Calculated properties

formula  space group  system  functional  remark  result
Co3In2Ge2  #71  -  PBEsol  without LO-TO splitting  top optical phonon 289 cm⁻¹
Ca2RhZn3  R-3m  -  PBEsol  -  elastic constant C33 140.5 GPa; elastic constant C44 39.97 GPa; Drude plasma energy (mean over directions) 4.436 eV; Drude plasma energy (in the basal plane) 4.826 eV; Drude plasma energy (along c) 3.530 eV; resistivity times mean free path, ρλ (mean over directions) 12.82 10⁻¹⁶ Ω m²
BeSiBi2  #122  -  r²SCAN+SOC  -  volume 27.3 Å³ per atom
CdSnSSe  #166  at the lattice parameters of PbSnSSe  r2SCAN  -  lowest optical phonon at the zone centre (negative if imaginary) -89.37 cm⁻¹
Zn5S2SeTe2  #8  -  HSE06  -  volume 23.9 Å³ per atom
MgAg2SnTe4  #82  ε_[100] = -1.2%, uniaxial  PBE0  -  calculated smallest direct gap 1.735 eV
Be2Hg2Se3Te  R3m  -  HSE06  doubtful: the gap is so narrow that the bands may be inverted  mean electron mass 0.06 electron masses
TiIrRuCu  #47  -  r2SCAN  -  energy of formation -0.40 eV per atom
MoWPt10  #12  -  PET-OMAD-S (machine-learned potential)  -  shear modulus (Hill average) 94.05 GPa; Young's modulus (Hill average) 252.4 GPa; highest zone-centre vibration of the computed cell 199.8 cm⁻¹; energy of mixing from WPt5 and MoPt5 in the Cmmm structure -0.022 meV/atom; Poisson's ratio (Hill average) 0.342; longitudinal speed of sound in a polycrystal 4.362 km/s
La2NiGa3  #25  -  PBEsol+DMFT  -  largest lasting moment of a d shell in the paramagnet 0.092 μB; largest instantaneous moment of a d shell 1.026 μB; mass enhancement of the quasiparticles 1.113
La2AuCu  #6  -  HSE06  -  volume 27.0 Å³ per atom
ZrSi2C3  #119  -  PBEsol  doubtful: the gap is so narrow that the bands may be inverted  mean electron mass 0.27 electron masses
Sr2N2Cl  #15  biaxially strained by -1% in the (001) plane  HISS  -  calculated band gap 0.00 eV
SrLi2GeS2Se2  #5  -  PBEsol  -  hole mass (harmonic mean over directions) 0.671 m_e
LiHfRhSn  #216  -  PBEsol+DMFT  -  largest lasting moment of a d shell in the paramagnet 0.035 μB; largest instantaneous moment of a d shell 1.185 μB
RuPt  #129  -  r2SCAN  without LO-TO splitting  top optical phonon 241 cm⁻¹